First-principles data

r2SCAN on HSE06 geometries predicts that Y on Si's site in 4H-SiC [P63mc] (4H polytype, charge 0, spin 1/2, on the quasi-cubic site of Si, about Cs symmetry, nucleus: Si with 4 C at 1.87 to 1.89 Å, 4.46 Å from the atom with the most spin, mean of 2 alike) has a Voronoi spin population of the atom of 0.011 electrons. r2SCAN on HSE06 geometries gives the Ni_Si defect in diamond cubic elemental silicon (charge +1, spin 1/2, about C3v symmetry, nucleus: Si with 4 Si at 2.35 to 2.37 Å, 5.99 Å from the atom with the most spin, mean of 3 alike) (remark: sensitive to the k-mesh) a Voronoi spin population of the atom of 0.012 electrons. PBEsol on HSE06 geometries gives the Ru_Hf defect in monoclinic hafnium dioxide [P21/c] (charge -3, spin 1/2, about C1 symmetry, nucleus: Hf with 7 O at 2.07 to 2.33 Å and 1 Ru at 2.67 Å, 2.67 Å from the atom with the most spin) (remark: this charge is never the stable one) a Voronoi spin population of the atom of -0.015 electrons. DD-PBE0 on HSE06 geometries predicts that C on Si's site next to Ge on Si's site in alpha-quartz SiO2 [P3221] (charge +1, spin 1/2, about C1 symmetry, nucleus: Si with 4 O at 1.60 to 1.66 Å, 1.66 Å from the atom with the most spin) has a Voronoi spin population of the atom of -0.003 electrons. PBEsol on HSE06 geometries predicts that the B_Si–V_N pair in β-trisilicon tetranitride (charge +1, spin 1/2, on the N site with 3 Si at a mean 1.73 Å, about Cs symmetry, nucleus: Si with 4 N at 1.72 to 1.75 Å, 2.98 Å from the atom with the most spin, mean of 2 alike) (remark: this charge is never the stable one) has a Voronoi spin population of the atom of 0.004 electrons.